Q: What does ωB97M-V//ωB97X-D3(BJ) give for gaseous TaF3(NH2) (name: amidotrifluorotantalum)?
A: The Ta 5d share of the extra electron's orbital in the relaxed anion is 60 %, the Ta 6s share of the extra electron's orbital in the relaxed anion is 38 % and the root-mean-square radius of the extra electron's orbital in the relaxed anion is 1.7 Å.

Q: What does ωB97M-V//ωB97X-D3(BJ) give for gaseous TaO(OH)3 (name: trihydroxooxotantalum) (remark: the ion is at best metastable)?
A: The Ta 5d share of the extra electron's orbital in the relaxed anion is 49 %, the Ta 6s share of the extra electron's orbital in the relaxed anion is 29 %, the O 2p share of the extra electron's orbital in the relaxed anion is 15 %, the share of the extra electron's orbital in the relaxed anion that lies outside the free atoms' occupied shells is 6 % and the root-mean-square radius of the extra electron's orbital in the relaxed anion is 1.9 Å.

Q: What does ωB97M-V//ωB97X-D3(BJ) give for gaseous TaF2Cl2 (name: dichlorodifluorotantalum)?
A: The Ta 5d share of the extra electron's orbital in the relaxed anion is 68 %, the Ta 6s share of the extra electron's orbital in the relaxed anion is 30 % and the root-mean-square radius of the extra electron's orbital in the relaxed anion is 1.6 Å.

Task: estimate the ωB97M-V//ωB97X-D3(BJ) result for gaseous TaCl5(OH2) (name: aquapentachlorotantalum).
Answer: Ta 5d share of the extra electron's orbital in the relaxed anion 68 %, Cl 3p share of the extra electron's orbital in the relaxed anion 24 %, share of the extra electron's orbital in the relaxed anion that lies outside the free atoms' occupied shells 7 % and root-mean-square radius of the extra electron's orbital in the relaxed anion 1.7 Å

Task: estimate the ωB97M-V//ωB97X-D3(BJ) result for gaseous TaEtCl2 (name: dichloro(ethyl)tantalum) (remark: a ground state's spin is unsure).
Answer: Ta 5d share of the extra electron's orbital in the relaxed anion 56 %, Ta 6s share of the extra electron's orbital in the relaxed anion 37 % and root-mean-square radius of the extra electron's orbital in the relaxed anion 1.9 Å

Q: What does ωB97M-V//ωB97X-D3(BJ) give for gaseous TaO2Cl (name: chlorodioxotantalum)?
A: The Ta 5d share of the extra electron's orbital in the relaxed anion is 50 %, the Ta 6s share of the extra electron's orbital in the relaxed anion is 38 %, the O 2p share of the extra electron's orbital in the relaxed anion is 4 %, the share of the extra electron's orbital in the relaxed anion that lies outside the free atoms' occupied shells is 7 % and the root-mean-square radius of the extra electron's orbital in the relaxed anion is 1.6 Å.

Task: estimate the ωB97M-V//ωB97X-D3(BJ) result for gaseous Ta(iPr)F4 (name: tetrafluoro(isopropyl)tantalum).
Answer: Ta 5d share of the extra electron's orbital in the relaxed anion 68 %, F 2p share of the extra electron's orbital in the relaxed anion 11 %, Ta 6s share of the extra electron's orbital in the relaxed anion 10 %, share of the extra electron's orbital in the relaxed anion that lies outside the free atoms' occupied shells 5 % and root-mean-square radius of the extra electron's orbital in the relaxed anion 1.6 Å

Q: What does ωB97M-V//ωB97X-D3(BJ) give for gaseous TaPhF4 (name: tetrafluoro(phenyl)tantalum)?
A: The Ta 5d share of the extra electron's orbital in the relaxed anion is 52 %, the C 2p share of the extra electron's orbital in the relaxed anion is 31 %, the F 2p share of the extra electron's orbital in the relaxed anion is 10 %, the share of the extra electron's orbital in the relaxed anion that lies outside the free atoms' occupied shells is 7 % and the root-mean-square radius of the extra electron's orbital in the relaxed anion is 2.2 Å.

Q: What does ωB97M-V//ωB97X-D3(BJ) give for gaseous Ta(tBu)F4 (name: (tert-butyl)tetrafluorotantalum)?
A: The Ta 5d share of the extra electron's orbital in the relaxed anion is 68 %, the F 2p share of the extra electron's orbital in the relaxed anion is 11 %, the Ta 6s share of the extra electron's orbital in the relaxed anion is 10 %, the share of the extra electron's orbital in the relaxed anion that lies outside the free atoms' occupied shells is 5 % and the root-mean-square radius of the extra electron's orbital in the relaxed anion is 1.6 Å.

Q: What does ωB97M-V//ωB97X-D3(BJ) give for gaseous Ta(NEt)H3 (name: (ethylimido)trihydridotantalum)?
A: The Ta 5d share of the extra electron's orbital in the relaxed anion is 85 %, the H 1s share of the extra electron's orbital in the relaxed anion is 6 %, the share of the extra electron's orbital in the relaxed anion that lies outside the free atoms' occupied shells is 4 % and the root-mean-square radius of the extra electron's orbital in the relaxed anion is 1.6 Å.

Task: estimate the ωB97M-V//ωB97X-D3(BJ) result for gaseous TaF5(CO) (name: carbonylpentafluorotantalum).
Answer: Ta 5d share of the extra electron's orbital in the relaxed anion 34 %, C 2p share of the extra electron's orbital in the relaxed anion 29 %, O 2p share of the extra electron's orbital in the relaxed anion 17 %, F 2p share of the extra electron's orbital in the relaxed anion 13 %, share of the extra electron's orbital in the relaxed anion that lies outside the free atoms' occupied shells 7 % and root-mean-square radius of the extra electron's orbital in the relaxed anion 1.7 Å

Task: estimate the ωB97M-V//ωB97X-D3(BJ) result for gaseous TaEtCl3 (name: trichloro(ethyl)tantalum) (remark: a ground state's spin is unsure).
Answer: Ta 5d share of the extra electron's orbital in the relaxed anion 76 %, Cl 3p share of the extra electron's orbital in the relaxed anion 15 %, share of the extra electron's orbital in the relaxed anion that lies outside the free atoms' occupied shells 6 % and root-mean-square radius of the extra electron's orbital in the relaxed anion 1.7 Å

Q: What does ωB97M-V//ωB97X-D3(BJ) give for gaseous TaCl3(OEt) (name: trichloro(ethoxo)tantalum) (remark: spin-contaminated)?
A: The Ta 5d share of the extra electron's orbital in the relaxed anion is 71 %, the Ta 6s share of the extra electron's orbital in the relaxed anion is 26 % and the root-mean-square radius of the extra electron's orbital in the relaxed anion is 1.6 Å.

Q: What does ωB97M-V//ωB97X-D3(BJ) give for gaseous TaOF (name: fluorooxotantalum)?
A: The Ta 5d share of the extra electron's orbital in the relaxed anion is 75 %, the Ta 6s share of the extra electron's orbital in the relaxed anion is 14 %, the share of the extra electron's orbital in the relaxed anion that lies outside the free atoms' occupied shells is 7 % and the root-mean-square radius of the extra electron's orbital in the relaxed anion is 1.5 Å.